Task: estimate the derived from G0W0@HSE06 result for Mo2SrTeO9 (P21).
Answer: widening of HSE06's gap by G0W0 1.09 eV

Task: estimate the derived from G0W0@HSE06 result for BaMo3O10 (P21/c).
Answer: widening of HSE06's gap by G0W0 0.83 eV

Q: What does derived from G0W0@HSE06 give for YN3O9 (P21/c)?
A: The widening of HSE06's gap by G0W0 is 2.53 eV.

Q: What does derived from G0W0@HSE06 give for Sc2Sr2O5 (Ima2)?
A: The widening of HSE06's gap by G0W0 is 1.02 eV.

Q: What does derived from G0W0@HSE06 give for VLiRb2S4 (Fddd)?
A: The widening of HSE06's gap by G0W0 is 0.89 eV.

Task: estimate the derived from G0W0@HSE06 result for InGeSe3 (P-31m).
Answer: widening of HSE06's gap by G0W0 0.33 eV

Q: What does derived from G0W0@HSE06 give for RuP3 (P-1)?
A: The widening of HSE06's gap by G0W0 is -0.22 eV.